DFT-r2SCAN run on monoclinic Mg3Hf2ZrN6 (C2/m, #12), (111) surface plane, MgHfN2-terminated, with MgZrN2 beneath finished: Δz of surface N (positive away from the slab center) = -0.04 angstrom, Δz of surface Mg (positive away from the slab center) = -0.13 angstrom, Δz of surface Hf (positive away from the slab center) = -0.15 angstrom
DFT-r2SCAN run on rhombohedral HfTiN2 (R-3m, #166), (10-14) surface plane, HfTiN2-terminated, with HfTiN2 beneath finished: Δz of surface N (positive away from the slab center) = 0.05 angstrom, Δz of surface Hf (positive away from the slab center) = -0.06 angstrom, Δz of surface Ti (positive away from the slab center) = -0.17 angstrom